Q: What does r2SCAN+rVV10 give for monoclinic (P21/c) ZrO2 with Ce on 12.5% of the cation sites (clamped to the polar phase's (001) plane at +2% biaxial strain, in its own lowest orientation, one quasi-random Zr28Ce4O64 cell)?
A: The mean net Bader charge of Ce is 2.41 e, the mean net Bader charge of Zr is 2.68 e and the mean net Bader charge of O is -1.32 e.

Task: estimate the r2SCAN on r2SCAN+rVV10 geometries result for 2H-MoSe₂ (P63/mmc) with a substitutional Ta_Mo density of 3.2×10²⁰ cm⁻³ (2% of the Mo sublattice) (periodically doped layered bulk, dopants neutral, r2SCAN+rVV10 cell kept as before doping) (remark: not checked against measurements).
Answer: Δ(EV − EF) due to SOC for the undoped host with rigid bands at the same hole concentration p 0.001 eV

Task: estimate the r2SCAN+rVV10 result for a Ge dangling bond (backed by three Ge) near the interface of nitrided GeO2 on Ge(001) (0.9 Å into the Ge from interface 2, total charge 0, reaction: Ge• + H2 → Ge-H + H) (remark: one path at one site in one model; the released atom ends up bonded, not free; not checked against measurements).
Answer: energy change from the isolated neutral dangling bond and gaseous H₂ to the initial state -0.11 eV, ΔETS vs. DB⁰ + H₂(g) 1.51 eV, energy change from the isolated neutral dangling bond and gaseous H₂ to the final state 0.76 eV and ΔE_rxn (separated reactants → separated products) 1.72 eV

Task: estimate the RPBE-D3//r2SCAN+rVV10 result for Sn(iPr)(NMe2)3 adsorbed on α-cristobalite SiO2(101) with 4.9 single silanols per nm² (coverage 0.61 per nm², reacted: SnC9H27N3 (with H2 from the surface, on O)) (remark: the same calculation in r2SCAN+rVV10 missed its lab check; other products may be lower).
Answer: reaction energy for chemisorption from the gas, with reaction at the surface (negative = exothermic) -1.79 eV

Task: estimate the DFT (r2SCAN) result for a P-for-Si substitution (P_Si) in β-Si₃N₄ (N↑ − N↓ equivalent to 1 μB at q = -2 and 0 μB at q = -3) (remark: it has rearranged away from the named sites; one charge is never the lowest (negative U); such values missed their lab check).
Answer: Franck–Condon shift dFC in charge state -2, from the geometry of charge state -3 1.29 eV, Huang-Rhys parameter for charge state -2, from the relaxed geometry of charge state -3 26, effective harmonic phonon energy of the q = -2 potential energy curve in the -2/-3 configuration coordinate diagram 44 meV, Franck–Condon shift dFC in charge state -3, from the geometry of charge state -2 1.27 eV, Huang-Rhys parameter for charge state -3, from the relaxed geometry of charge state -2 22 and effective harmonic phonon energy of the q = -3 potential energy curve in the -2/-3 configuration coordinate diagram 52 meV

Task: estimate the RPBE on rescaled rev-vdW-DF2 geometries result for O substituting for one Si atom 2.1 Å beneath the Ru/Si-terminated (110) surface of CsCl-type RuSi (relaxed O position: off-site) (remark: the same calculation in rev-vdW-DF2 missed its lab check on pure metals; metastable, as the impurity lies over 1 eV lower away from the site).
Answer: formation energy of substitutional O on the Si site relative to H₂O(g) − H₂(g) and Si(s) 4.53 eV and segregation energy relative to the equivalent site 4.2 Å below the surface (negative if this site is favored) 0.67 eV

Q: What does PBEsol on rescaled r2SCAN geometries give for an isolated 1.89 nm thick (111) slab of Al₃Sc (Pm3̄m) (8 layers of atoms, upper face decorated with ordered nitrogen adatoms at an areal density of 3.5 nm⁻²)?
A: The DOS at EF per conductor atom is 0.341 states/(eV atom).

Task: estimate the DFT (r2SCAN) result for wurtzite Al₀.₆₇Sc₀.₃₃N containing 8.33 at.% gallium relative to total cations ((0001) layer biaxially strained by -3%, one Al₂₈Sc₁₆Ga₄N₄₈ quasirandom cell, no configurational averaging) (remark: not checked against measurements).
Answer: static dielectric constant perpendicular to c at fixed strain 9.36 and static dielectric constant along c at fixed strain 11.28

Q: What does PBE0-D3(BJ) give for the gas-phase reaction [CH3][N]1[SiH]2[N]([CH3])[C]12[CH3] → [CH3][N]1[Si]2[N]([CH3])[C]12[CH3] + H (remark: not checked against measurements)?
A: The enthalpy of reaction at 298 K is 287.5 kJ/mol and the molar reaction entropy at 298 K, 1 bar is 112 J/(mol K).

Q: What does PBEsol + transition-state theory with r2SCAN vibrations give for Al_ad on Al-terminated C2/m CuAl(111̄) (most stable displacive 1×1 reconstruction found, indexed in the β = 125° cell) (remark: the same calculation in r2SCAN missed its lab check on pure metals' adatoms; its lowest form is Al vacancy plus 2 × Al adatom; a lower form of the defect may exist; this form of the face wouldn't be stable in equilibrium; the path runs obliquely to this direction)?
A: The log10 D of the defect itself, not weighted by its concentration, in cm²/s at 300 °C along [11̄0] is -8.7.

Task: estimate the ωB97M-V/C-PCM//B3LYP-D4 result for aqueous-phase scission of the silicon–oxygen bond in Si(OH)F₂-OSiH₃ (a molecular model for SiO₂) by the HF₂⁻ ion (associative attack at 1 molar etchant, with 4 more water molecules included explicitly) (remark: this method missed its lab check).
Answer: relative Gibbs energy of the pre-reactive complex (25 °C, separated reactants as zero) 19.1 kJ/mol, ΔG_TS1 vs. isolated reactants (Si–F bond making plus 2 H transfers, T = 25 °C) 31.1 kJ/mol, ΔG for forming the first intermediate, an adduct, from the separate reactants at 25 °C -8.3 kJ/mol, Gibbs free energy of TS2 (Si–F bond formation with H transfer) relative to the separated reactants at 25 °C 22.0 kJ/mol, Gibbs energy ΔG of the 2nd intermediate (addition complex) relative to the infinitely separated reactants at 25 °C 11.1 kJ/mol and ΔG(INT3, adduct) vs. separated reactants at 25 °C -3.4 kJ/mol

Q: What does DFT (r2SCAN) give for the Σ75 (7-51)[11-2] symmetric tilt grain boundary in diamond-cubic Ge (remark: from thin grains and few k-points, so it can be tenths of an eV off)?
A: The calculated gap energy Eg is 0.34 eV.

Q: What does HSE06-D3(BJ)//r2SCAN+rVV10 with a ωB97M-V cluster correction give for the reaction H(g) + SiH2Cl* → SiH2* + HCl(g) (abstraction by a radical) at a surface C atom on otherwise H-covered 4H-SiC(000-1) (a neighbouring C bears H, 0.98 nm² cell) (remark: r2SCAN+rVV10 missed its lab check on barriers)?
A: The reaction barrier with respect to the adsorbed initial state is 0.83 eV, the ΔETS (vs. separated reactants) is 0.82 eV, the reverse activation energy relative to the adsorbed products is 0.62 eV and the effective barrier with desorption included (largest climb from any state to a later one along the reaction path) is 0.83 eV.

Task: estimate the rev-vdW-DF2 on r2SCAN+rVV10 geometries result for one H2O molecule on free-standing monolayer h-BN with a ten-atom hole (two fused rings) whose 8 rim atoms each carry one H (the relaxed defect's two sides differ, and one is called the upper) (remark: r2SCAN+rVV10 missed its lab check on the few such cases measured; bonds of the sheet break open; the molecule pulls one of the sheet's atoms from its place; H2 comes free of the sheet; one such state, which may not be the lowest).
Answer: energy relative to the free gas (dissociated) -0.93 eV

Q: What does r2SCAN-D4//ωB97X-D3(BJ) give for the gas-phase dissociation SnF(NH2)3 → Sn(NH2)3 + F (remark: not checked against measurements)?
A: The bond strength (BDE, 0 K) is 4.86 eV.

Task: estimate the r2SCAN+rVV10 result for MoF6 adsorbed on diamond(100)-(2×1), with one H on each dimer atom (coverage 0.99 per nm², intact) (remark: the gap nearly closes, so it's sensitive to the cell and method).
Answer: total Bader charge summed over the adsorbate atoms, net of nuclear charge -0.36 e, vacuum-level change caused by the adsorbate 1.57 eV and adsorbate spin magnetic moment from Hirshfeld partitioning (absolute value) 0.35 Bohr magnetons

Q: What does PBE0-D3(BJ)//ωB97X-D3(BJ) give for gaseous TaCl2Br (name: bromodichlorotantalum) (remark: not checked against measurements; a ground state's spin is unsure)?
A: The first vertical ionization energy is 7.68 eV, the adiabatic ionization energy is 7.39 eV, the VEA is 1.27 eV and the adiabatic electron affinity (AEA) is 1.54 eV.

Task: estimate the ωB97M-V/SMD//B3LYP-D4 result for the aqueous cleavage of the Zn-O bond of Zn(OH)(H2O)2-OZn(OH)(H2O)2 (a cluster model of an oxide of In, Ga, Zn or Sn, such as IGZO or ITO) by H2PO4⁻ (3 further explicit waters, etchant at 1 mol/L, a path on which the metal first binds the new group) (remark: this method missed its lab check; includes the metal's uptake of water; the metal may hold too few waters; forms with a further bridge, which can be much lower, were left out).
Answer: relative Gibbs energy of the pre-reactive complex (25 °C, separated reactants as zero) -24.8 kJ/mol, first transition-state free energy referenced to the reactants at infinite separation (zinc–oxygen bond formation, 25 °C) -12.1 kJ/mol, Gibbs energy change at 25 °C from the separated reactants to the first intermediate (bond uncleaved, metal bearing a new group other than water) -43.2 kJ/mol, Gibbs free energy change at 25 °C from the separated reactants to the second intermediate, with the bond intact and a new non-water ligand on the metal center -43.9 kJ/mol, Gibbs free energy of TS3 (Zn-O bond cleavage) relative to the separated reactants at 25 °C -15.2 kJ/mol and free energy of the product complex with respect to the isolated reactants at 25 °C -30.1 kJ/mol

Q: What does rev-vdW-DF2 give for CHCCHCH(C)O(ads) → CHCCH(ads) + CCHO(ads) on Mo(111) (remark: not checked against measurements)?
A: The ΔE of reaction with adsorbates at infinite separation is -0.77 eV.

Task: estimate the optB86b-vdW on r2SCAN geometries result for Ni diffusion via vacancies in ZrN (Fm3̄m) (N-site substitutional–vacancy pair, vacancy also on the N site) (remark: not checked against measurements; activation energies built on it missed their lab check).
Answer: 3D migration barrier 3.07 eV and peak energy of the highest impurity–vacancy exchange step, measured from the most strongly bound impurity–vacancy pair 2.62 eV

Q: What does r2SCAN-D4//ωB97X-D3(BJ) give for the WCl₄⁺ + S + 2e⁻ channel in electron ionization of gaseous WSCl₄ (remark: not checked against measurements)?
A: The thermochemical threshold Eth(0 K) is 12.23 eV.

Task: estimate the r2SCAN ΔSCF on r2SCAN+rVV10 geometries result for an O atom (bonded to C) of intact adsorbed CO on (0001) face of ruthenium with 25% of its hcp hollows filled by oxygen in a 2×2 superstructure (at a coverage of 0.99/nm²).
Answer: binding energy of the O 1s photoemission line (zero at the Fermi level, calibrated using one measured line) 531.83 eV

Q: What does transition-state theory on r2SCAN+rVV10 give for phenol adsorbed on amorphous Al2O3 with 7.2 OH per nm² (1.11 nm² cell) (remark: not checked against measurements; includes a surface proton's move; one patch of a glass that a learned potential made; the slab has a lower form)?
A: The Ea(molecular desorption, 250 °C) in the Arrhenius rate law is 1.24 eV, the log10(ν_des / s⁻¹) for desorption of the intact molecule at 250 °C is 18.1, the log10 k_des (k_des in s⁻¹) for desorption of the intact molecule at 150 °C is 3.3, the log10 k_des (k_des in s⁻¹) for desorption of the intact molecule at 250 °C is 6.1, the log10 k_des (k_des in s⁻¹) for desorption of the intact molecule at 350 °C is 8.1 and the log10 k_des (k_des in s⁻¹) for desorption of the intact molecule at 450 °C is 9.4.

Q: What does RPBE give for Co solute atom at the [001] symmetric tilt Σ5 (310) grain boundary in face-centred cubic Rh (solute coverage of one atom per 0.91 nm²) (remark: only its sign in r2SCAN was checked against measurements)?
A: The ΔW_sep per solute atom (Rice-Wang), as-cleaved solute site, negative for embrittlement is 0.18 eV.

Task: estimate the DFT (r2SCAN) result for Cu substituting for Al at the Σ9 (221)[1-10] symmetric tilt grain boundary in CsCl-type RuAl (substituting on the most open Al site, one solute atom per 0.80 nm²) (remark: not checked against measurements).
Answer: solute segregation energy, referenced to a substitutional site in bulk RuAl (negative values favour segregation) -0.28 eV

Q: What does DFT (r2SCAN) give for yttrium-doped monoclinic HfO₂ (P21/c) with a dopant cation fraction of 6.25%, compensating oxygen vacancies at a site fraction of 1.56% and the dopants filling neighboring cation planes one by one along the polar phase's c direction (Hf₃₀Y₂O₆₃ supercell, cell shape and volume relaxed to zero stress)?
A: The one third of the trace of the static dielectric tensor at fixed strain is 17.4, the lowest principal clamped static permittivity ε^S is 14.7, the second-largest principal static permittivity at constant strain is 17.9 and the largest principal low-frequency dielectric constant, clamped (fixed strain) is 19.6.

Task: estimate the hybrid DFT (HSE06) result for interstitial H in amorphous InGaZnO4 (cooled at 270 K/ps) (168-atom sample no. 8) (remark: a learned potential made the glass; the activation energy is too high, to judge by measurements).
Answer: macroscopic migration barrier, highest saddle on the easiest long-range path minus deepest-site energy, q = +1 1.21 eV

Q: What does r2SCAN-D4//ωB97X-D3(BJ) give for gaseous ZnMe(NMe2) (name: (dimethylamido)(methyl)zinc) (remark: not checked against measurements; the ion is at best metastable)?
A: The adiabatic electron affinity (AEA) is -0.18 eV and the anion vertical electron detachment energy (VEDE) is 0.73 eV.

Q: What does RPBE//rev-vdW-DF2 give for the dissociation step *Ti(NH₃)F₃ → *TiF₃ + *NH₃ on the (100) facet of TiN terminated by both N and Ti (remark: this method puts whole depositions too far uphill)?
A: The ΔE of reaction with adsorbates at infinite separation is 0.31 eV.

Task: estimate the ωB97M-V//ωB97X-D3(BJ) result for the Nb(NH₂)₄ + NH₂ dissociation channel of the isolated Nb(NH₂)₅ molecule (remark: not checked against measurements).
Answer: bond strength (BDE, 0 K) 2.69 eV

Task: estimate the RPBE//rev-vdW-DF2 result for the reaction Al(N(CH3)2)2(iPr-amd)* → Al(N(CH3)2)(iPr-amd)* + N(CH3)2* on Al-terminated θ-CuAl2(001) (iPr-amd: N,N'-diisopropylacetamidinate).
Answer: transition-state energy relative to the adsorbed reactant 0.52 eV and transition-state energy relative to the gas-phase reactant 0.42 eV

Q: What does DFT (PBEsol) give for cadmium as a solute on the (100) face of Ni (Fm3̄m) (stepped (9 1̄ 1) surface without reconstruction, 11.0 Å terraces, step edges parallel to [011] and decorated with Cd adatoms 7.3 Å apart) (remark: converged only to about 0.04 eV)?
A: The work-function shift Δφ with respect to the clean surface is -0.31 eV.